{"formula": "inverse trirutile Cr2TeO6", "case": "(001) face, 9.1 Å thick", "xc": "r²SCAN", "conduction band minimum below the vacuum level [eV]": 5.78}
{"formula": "NaLuSe2", "sg": "R-3m", "case": "(11-20) surface, 4.0 Å film", "xc": "HSE", "conduction band minimum below the vacuum level [eV]": 2.74}
{"formula": "NiSiO3", "sg": "C2/c, no. 15", "case": "(001) face, 4.9 Å thick", "xc": "r²SCAN", "remark": "doubtful: the cells may differ in a second way, such as a distortion that only some of them made, so their differences needn't come from the stated change", "conduction band minimum below the vacuum level [eV]": 5.14}
{"formula": "FrLiHgSe2", "sg": "I-4m2, no. 119", "case": "(100) face, 6.6 Å thick", "xc": "HSE", "conduction band minimum below the vacuum level [eV]": 3.14}
{"formula": "GaBNP", "sg": "P3m1, no. 156", "case": "(11-20) face, 7.9 Å thick", "xc": "r2SCAN+D4", "conduction band minimum below the vacuum level [eV]": 3.81}
{"formula": "ordered GeSe0.5Te0.5", "sg": "Cm, no. 8", "case": "(010) face, 4.0 Å thick", "xc": "vdW-DF3-opt2", "conduction band minimum below the vacuum level [eV]": 4.26}
{"formula": "CaAuBiSe3", "sg": "P21/m", "case": "(010) surface, 8.1 Å film", "xc": "r²SCAN", "conduction band minimum below the vacuum level [eV]": 3.76}
{"formula": "CsPb2F5", "sg": "I4/mmm", "case": "(100) surface, 4.7 Å film", "xc": "HSEsol", "remark": "doubtful: the cells may differ in a second way, such as a distortion that only some of them made, so their differences needn't come from the stated change", "conduction band minimum below the vacuum level [eV]": 0.94}
{"formula": "BaAgAsTe3", "sg": "P21/m, no. 11", "case": "(110) face, 3.9 Å thick", "xc": "rev-vdW-DF2", "conduction band minimum below the vacuum level [eV]": 3.70}
{"formula": "LiVTiSe4", "sg": "Cm", "case": "(010) surface, 3.5 Å film", "xc": "r²SCAN", "conduction band minimum below the vacuum level [eV]": 5.11}
{"formula": "ZnRe2O8", "sg": "P-3m1, no. 164", "case": "nanosheet, 1 layer thick", "xc": "TASK", "conduction band minimum below the vacuum level [eV]": 4.46}
{"formula": "ordered Rb0.5K2.5As", "sg": "P3m1, no. 156", "case": "(11-20) face, 11.5 Å thick", "xc": "LDA", "conduction band minimum below the vacuum level [eV]": 2.52}
{"formula": "Y2CF2", "case": "slab cut parallel to the (11-20) plane, roughly 7 angstroms thick, using the ordered phase's crystallographic axes, outermost yttrium atoms replaced by bismuth", "xc": "optB88-vdW", "conduction band minimum below the vacuum level [eV]": 2.94}
{"formula": "LiMgBN2", "sg": "I-4m2", "case": "(100) surface, 3.8 Å film", "xc": "GGA-PBEsol", "conduction band minimum below the vacuum level [eV]": 2.22}
{"formula": "ordered Cd0.8Zn0.2S", "case": "slab cut parallel to the (010) plane, parent-cubic {110} orientation, thickness of about 10 Å, with replacement of the outermost sulfur by selenium", "xc": "HSE", "conduction band minimum below the vacuum level [eV]": 3.84}
{"formula": "AuAsO3", "sg": "C2/m, no. 12", "case": "(100) face, 4.8 Å thick", "xc": "GGA-PBEsol", "conduction band minimum below the vacuum level [eV]": 5.39}